{"compound": "NbZrN2(11-20) surface", "space_group": "P-6m2", "system": "6.1 Å film", "method": "PET-MAD-S 1.6 (machine-learned potential)", "surface energy [J/m2]": 2.66}
{"compound": "PdNi2", "space_group": "Immm", "system": "(100) surface, 6.6 Å film", "method": "GGA-PBE", "surface energy [J/m2]": 1.87}
{"compound": "CdIn4As4S(11-20) surface", "space_group": "R3m", "system": "8.7 Å film", "method": "GGA-PBE", "surface energy [J/m2]": 0.40}
{"compound": "In3GaP4", "space_group": "Cm", "system": "(010) surface, 10.2 Å film", "method": "r²SCAN", "surface energy [J/m2]": 0.73}
{"compound": "rock-salt hafnium carbide(110) surface", "system": "8.1 Å film", "method": "LDA", "surface energy [J/m2]": 4.10, "observed": "HfC (phase not stated): mean surface energy 1.825 J/m² (1773 K, multiphase equilibrium)"}
{"compound": "Ge2SiC(11-20) surface", "space_group": "P3m1", "system": "5.4 Å film", "method": "PBE+D3(BJ)", "remark": "doubtful: it includes the strain energy of another functional's geometry", "surface energy [J/m2]": 1.07}
{"compound": "HfZrCN(100) surface", "space_group": "Pmn21", "system": "6.4 Å film", "method": "r2SCAN+D3(BJ)", "remark": "doubtful: it includes the strain energy of another functional's geometry", "surface energy [J/m2]": 3.16}
{"compound": "ScZnInO4(11-20) surface", "space_group": "R3m", "system": "6.9 Å film", "method": "GGA-PBE", "surface energy [J/m2]": 0.97}
{"compound": "NbTi(100) surface", "space_group": "Cmmm", "system": "6.4 Å film", "method": "rev-vdW-DF2", "remark": "doubtful: it includes the strain energy of another functional's geometry", "surface energy [J/m2]": 2.22}
{"compound": "nickel monosilicide(010) surface", "space_group": "Pmmn", "system": "8.2 Å film", "method": "PET-OMat-S (machine-learned potential)", "surface energy [J/m2]": 1.66}
{"compound": "Li2TaNbO6", "space_group": "R-3", "system": "(11-20) surface, 10.3 Å film", "method": "GGA-PBE", "remark": "doubtful: it includes the strain energy of another functional's geometry", "surface energy [J/m2]": 0.88}
{"compound": "Cd3SeTe2(11-20) surface", "space_group": "P3m1", "system": "6.7 Å film", "method": "PW91", "remark": "doubtful: it includes the strain energy of another functional's geometry", "surface energy [J/m2]": 0.21}
{"compound": "orthorhombic nickel germanide(010) surface", "space_group": "Pnma", "system": "3.4 Å film", "method": "PET-OMat-S (machine-learned potential)", "surface energy [J/m2]": 1.09}
{"compound": "HfTiSi2", "space_group": "Pmn21", "system": "(100) surface, 5.5 Å film", "method": "PET-OMat-S (machine-learned potential)", "surface energy [J/m2]": 1.82}
{"compound": "Li2Zn(11-20) surface", "space_group": "R3m", "system": "10.0 Å film", "method": "GGA-PBE", "surface energy [J/m2]": 0.41}
{"compound": "TaMo2", "space_group": "Fmmm", "system": "(100) surface, 4.8 Å film", "method": "GGA-PBEsol", "surface energy [J/m2]": 3.60}
{"compound": "In2GaTe3(100) surface", "space_group": "Immm", "system": "8.7 Å film", "method": "PW91", "remark": "doubtful: it includes the strain energy of another functional's geometry", "surface energy [J/m2]": 0.28}
{"compound": "Na5LiC6(010) surface", "space_group": "Imm2", "system": "12.1 Å film", "method": "PET-OMat-S (machine-learned potential)", "surface energy [J/m2]": 0.39}
{"compound": "Cs2GeCl6", "space_group": "Fm-3m", "system": "(111) surface, 22.8 Å film", "method": "PET-MAD-S 1.6 (machine-learned potential)", "surface energy [J/m2]": 0.10}
{"compound": "YRu2Si2(100) surface", "space_group": "I4/mmm", "system": "8.3 Å film", "method": "GGA-PBE", "remark": "doubtful: it includes the strain energy of another functional's geometry", "surface energy [J/m2]": 2.20}
{"compound": "Ni2In3", "space_group": "P-3m1", "system": "(0001) surface, 10.7 Å film", "method": "GGA-PBE", "surface energy [J/m2]": 0.98}
{"compound": "ZrTi2N3(10-10) surface", "space_group": "P-3m1", "system": "8.0 Å film", "method": "SevenNet-0 (machine-learned potential)", "surface energy [J/m2]": 2.22}
{"compound": "TiAl2", "space_group": "I41/amd", "system": "(001) surface, 17.9 Å film", "method": "LDA", "surface energy [J/m2]": 1.84}
{"compound": "ordered Hf0.25Ti0.75(100) surface", "space_group": "Imm2", "system": "6.0 Å film", "method": "GGA-PBEsol", "surface energy [J/m2]": 2.03}
{"compound": "face-centered cubic palladium(001) surface", "system": "5.9 Å film", "method": "GGA-PBEsol", "surface energy [J/m2]": 1.94, "observed": "Pd (fcc, Fm-3m): mean surface energy 2.1 J/m²"}
{"compound": "ordered Zr0.5Ti0.5O2(001) surface", "space_group": "P2/c", "system": "10.2 Å film", "method": "GGA-PBE", "surface energy [J/m2]": 0.97}
{"compound": "L10 NiFe(110) surface", "space_group": "P4/mmm", "system": "8.9 Å film", "method": "MACE-MPA-0 (machine-learned potential)", "surface energy [J/m2]": 2.58}
{"compound": "In3Sr(0001) surface", "space_group": "P63/mmc", "system": "5.0 Å film", "method": "PET-OMAD-S (machine-learned potential)", "surface energy [J/m2]": 0.56}
{"compound": "hcp scandium(0001) surface", "space_group": "P63/mmc", "system": "7.6 Å film", "method": "GGA-PBEsol", "surface energy [J/m2]": 1.37}
{"compound": "FeNiTe2(11-20) surface", "space_group": "P-3m1", "system": "7.8 Å film", "method": "optB86b-vdW", "remark": "doubtful: it includes the strain energy of another functional's geometry", "surface energy [J/m2]": 0.72}
{"compound": "TiNiAl2(100) surface", "space_group": "I4/mmm", "system": "4.3 Å film", "method": "MACE-MPA-0 (machine-learned potential)", "surface energy [J/m2]": 1.36}
{"compound": "CdMnZnTe3", "space_group": "Imm2", "system": "(010) surface, 4.4 Å film", "method": "PW91+U", "remark": "doubtful: it includes the strain energy of another functional's geometry", "surface energy [J/m2]": 0.20}